At the DFT-LDA level, CoPdP (P4/nmm) (remark: doubtful: it includes the strain energy of another functional's geometry) shows an enthalpy of formation of -0.7 eV atom⁻¹.